First-principles data

orthorhombic NbMo<sub>3</sub> (space group Cmmm, no. 65), uniaxial [010] strain of -2%; DFT-r2SCAN; unit-cell edge length a: 3.196 Å; unit cell dimension b: 4.424 Å; lattice constant c: 9.094 Å; ρ: 9.836 g/cc; average nearest-neighbor distance: 2.729 Å; smallest first-neighbour distance of niobium: 2.729 Å
NiFe (space group Pm-3m), at 5 GPa; DFT-PBE; unit-cell edge length a: 2.832 Å; ρ: 8.370 g/cc; average nearest-neighbor distance: 2.453 Å; smallest first-neighbour distance of nickel: 2.453 Å; distance from nickel to the furthest atom in its first coordination sphere: 2.453 Å; relative volume variation: -2.640 % [experimental value: NiFe (tetrataenite, P4/mmm) at ambient pressure: density = 8.275 g/cm³ (calculated from cell)]
CuAsTe2 (space group R3m), at 4 GPa; DFT-PBE; unit-cell edge length a: 3.778 Å; lattice constant c: 21.78 Å; ρ: 7.286 g/cc; average nearest-neighbor distance: 2.688 Å; mean bond length between the As site and its 7 nearest neighbours: 2.770 Å
monoclinic In<sub>2</sub>GaSb<sub>3</sub> (space group Cc, no. 9), (010)-plane biaxial strain: +1%; DFT-r2SCAN; unit-cell edge length a: 13.70 Å; unit cell dimension b: 7.784 Å; lattice constant c: 8.784 Å; ρ: 5.505 g/cc; average nearest-neighbor distance: 2.726 Å; smallest first-neighbour distance of antimony: 2.666 Å
rhombohedral NaSbTe<sub>2</sub> (space group R-3m, no. 166), uniaxial [0001] strain of +3.6%; DFT-PBEsol; unit-cell edge length a: 4.321 Å; lattice constant c: 23.34 Å; ρ: 5.280 g/cc; average nearest-neighbor distance: 3.113 Å; smallest first-neighbour distance of antimony: 3.060 Å; distance from antimony to the furthest atom in its first coordination sphere: 3.060 Å [experimental value: unstrained NaSbTe2 (cubic, Fm-3m): density = 5.24 g/cm³ (X-ray density, metastable, quenched)]
orthorhombic ScVSiGe (space group Pmc2<sub>1</sub>, no. 26), (100)-plane biaxial strain: -2.4%; DFT-PBEsol; unit-cell edge length a: 3.774 Å; unit cell dimension b: 4.945 Å; lattice constant c: 6.507 Å; ρ: 5.376 g/cc; average nearest-neighbor distance: 2.505 Å; smallest first-neighbour distance of scandium: 2.541 Å
TiTaWSi6 (space group P2), -1.5% uniaxial strain along [001]; DFT-r2SCAN; unit-cell edge length a: 4.696 Å; unit cell dimension b: 6.511 Å; lattice constant c: 4.645 Å; ρ: 7.799 g/cc; average nearest-neighbor distance: 2.529 Å; smallest first-neighbour distance of tungsten: 2.562 Å
monoclinic KH<sub>2</sub>PO<sub>3</sub>Te (space group Cm, no. 8), uniaxial [010] strain of +1.2%; DFT-r2SCAN; unit-cell edge length a: 6.656 Å; unit cell dimension b: 6.524 Å; lattice constant c: 6.421 Å; ρ: 3.105 g/cc; average nearest-neighbor distance: 1.553 Å; smallest first-neighbour distance of hydrogen: 1.017 Å